Simulation summary

amorphous indium gallium oxide with an atomic In:Ga ratio of 2:1, O atom (bonded to 2 In and 1 Ga; 1.99 Å from the defect) at interstitial H (charge -1; as a hydroxyl; nearest metals Ga at 2.6 Å, In at 2.7 Å, In at 2.7 Å, In at 2.8 Å and Ga at 3.0 Å)
functional: DFT (r2SCAN)
remark: not checked against measurements; a learned potential made the glass; it may ionize in a larger cell; metals trap two of the electrons, and in HSE06 such forms are almost never as stable as charge +1; without the cell's charged background, about 0.2 eV higher per unit of positive charge; with the core hole its sign may differ
initial-state contribution to the O 1s binding energy shift from the average over O atoms in the defect-free film: -0.09 eV
ΔEB(O 1s, initial state) with respect to the same site in the defect-free cell: 0.19 eV

diamond(111) fully terminated by H, one H per top-layer C atom, ordered monolayer of the alkyne C12H5F17 (C-H* + R-C≡CH → C-CH=CHR*, R = 1H,1H,2H,2H-perfluorodecyl), 2.61 molecules per nm², 1 per cell
functional: rev-vdW-DF2
remark: not checked against measurements
monolayer formation energy per molecule from the uncoated substrate and the vapor (negative values favorable): -1.78 eV
grafting energy per unit area from the vapour onto the ungrafted surface (negative = favourable): -4.6 eV/nm²

ZrC [Fm-3m], interstitial Ge
functional: RPBE on r²SCAN geometries
remark: not checked against measurements; it pushes an atom of C off its site
solution energy of Ge relative to bulk Ge: 5.47 eV

gas-phase dissociative ionization e⁻ + CoCp(NCMe) → Co(NCMe) + Cp⁺ + 2 e⁻, NCMe: acetonitrile
functional: B2GP-PLYP-D3(BJ)//ωB97X-D3(BJ)
remark: not checked against measurements; a ground state's spin is unsure; spin-contaminated
thermochemical reaction threshold ΔE(0 K): 11.48 eV

amorphous Ga-Zn oxide (Ga:Zn = 1:2), O atom (neighbours Ga at 1.88 Å (which has 4 O), Zn at 1.95 Å (4 O), Zn at 1.99 Å (4 O)), defect-free, quenched sample 2, 1 eV broadening, energy scale calibrated to ZnO's measured peak
functional: r²SCAN with half a core hole
remark: not checked against measurements; a learned potential made the glass
cross section at the 1st of 2 maxima in the O K-edge NEXAFS spectrum: 1.17 Mb
O K-edge XANES peak height (absolute cross section, 2nd of 2 peaks): 0.48 Mb

IrSi [Pnma], Ru diffusion by exchange with a vacancy, on Ir's site, paired with a vacancy of Ir, axes b < a < c
functional: RPBE on r²SCAN geometries
remark: the same calculation in r2SCAN missed its lab check; an upper bound
activation energy of diffusion at a fixed vacancy concentration: 2.56 eV

gaseous TaH2Cl2, name: dichlorodihydridotantalum
functional: binary-encounter-Bethe (BEB) theory on G0W0 levels//ωB97X-D3(BJ)
remark: not checked against measurements
total EI cross section (8 eV): 0.0178 Å²
total EI cross section (10 eV): 0.233 Å²
total EI cross section (12 eV): 0.482 Å²
total EI cross section (15 eV): 2.19 Å²
total EI cross section (20 eV): 5.51 Å²
total EI cross section (30 eV): 9.49 Å²

HfO2/SiO2 on Si(001), Si atom (bonded to 3 O at 1.62 to 1.69 Å and 1 Si at 2.38 Å; 1.3 Å from the defect's centre; 1.1 Å into the amorphous SiO2 from the SiO2/HfO2 interface nearest the channel's upper face) at an O vacancy (charge 0; 2.1 Å into the amorphous SiO2 from the SiO2/HfO2 interface nearest the channel's upper face) in a stack
functional: HSE06 ΔSCF
remark: atoms' shifts narrowly missed their lab check; one small model of the interface; the frozen core made Si's shifts 12% too large in test molecules; includes this model's interface dipole
Si 2p binding energy minus its mean over interior atoms of the silicon without the defect: 3.00 eV